DFT results

* low-density non-crystalline InGaZnO<sub>4</sub> (mass density 5.53 g/cm³), O atom (neighbours Ga at 1.81 Å (which has 4 O), In at 2.11 Å (6 O), In at 2.34 Å (5 O); 3.36 Å from the defect) at an O vacancy (charge +2; the missing O was bonded to 1 Ga and 2 Zn; nearest metals Zn at 2.3 Å, Ga at 2.3 Å, Ga at 3.0 Å, Zn at 3.2 Å and Ga at 3.8 Å): DFT-r2SCAN (remark: not checked against measurements; a learned potential made the glass; includes a lasting rearrangement of the glass; without the cell's charged background, about 0.2 eV higher per unit of positive charge; with the core hole its sign may differ) ΔE<sub>B</sub>(O 1s, initial state) with respect to the pristine-film O average -0.11 eV, initial-state contribution to the O 1s binding energy shift, referenced to the same atom with no defect present -0.33 eV